Computed values

- rhombohedral ordered In0.5Al1.5O3 (space group R3), (10-10)-plane biaxial strain: +1.5%: PBEsol energy relative to the unstrained cell 4.941 meV/atom, mean in-plane stress, positive in tension 5.701 GPa
- tetragonal LiAlZr2O6 (space group P4/mmm): PBE volume 13.5 Å³ per atom